Computed values

SevenNet-0 (machine-learned potential) predicts that B2 AgMg [Pm-3m, no. 221] (-0.75% (111) biaxial strain) (remark: without LO-TO splitting) has a highest phonon wavenumber at q = 0 (without LO–TO splitting) of 180 cm^-1.
SevenNet-0 (machine-learned potential) gives half-Heusler BiLuPt [F-43m, no. 216] (remark: without LO-TO splitting) a highest phonon wavenumber at q = 0 (without LO–TO splitting) of 118 cm^-1.
HSE03 gives AlGaO6Sc2 [R3, no. 146] (at the lattice parameters of Sc2InAlO6) a calculated lowest direct band-gap energy E_dir of 4.997 eV.
GW (G₀W₀@PBEsol) gives rhombohedral S2W (under biaxial strain of -4.5% in the (0001) plane, other dimensions fixed) a calculated band gap of 1.27 eV. In experiments on unstrained S2W (3R, R3m), the optical gap is 2.07 eV.
LDA predicts that GeSiCSn [Cm] has a D(E) averaged from about 0.2 eV below to about 0.2 eV above E_F of 0.042 states/eV per atom.
PBEsol predicts that Br2Cl2Ti [Cmmm, no. 65] has a calculated band gap of 0.26 eV.
PBE gives AlLaO3 [I4/mcm, no. 140] (under biaxial strain of +3% in the (001) plane, other dimensions fixed) (remark: without LO-TO splitting) a highest phonon wavenumber at q = 0 (without LO–TO splitting) of 675 cm^-1.
PBE+D3(BJ) gives Pd3Se5Te [P3m1, no. 156] a density of 7.770 g/cc, an avg. NN distance r_NN of 2.557 Å, an a-axis length of 3.810 Å, a unit-cell edge length c of 14.31 Å and a mean bond length between the Pd site and its 6 nearest neighbours of 2.562 Å.
r2SCAN predicts that AlN6Sc2Y3 [Cm, no. 8] has a calculated band gap of 0.72 eV.
PBE+D3(BJ) predicts that TeSe5 [C2] (C2 order with 17% unlike pairs) has a density of 5.647 g/cc, an avg. NN distance r_NN of 2.500 Å, an a-axis length of 14.19 Å, a cell length b of 8.229 Å, a unit-cell edge length c of 5.263 Å and a conventional-cell β of 90.35 degrees.
HSE06 gives O6Si2Ti [C222, no. 21] a calculated lowest direct band-gap energy E_dir of 5.941 eV.
r2SCAN gives Cu3Bi [Fm-3m] a formation energy from the elements of 0.36 eV/atom.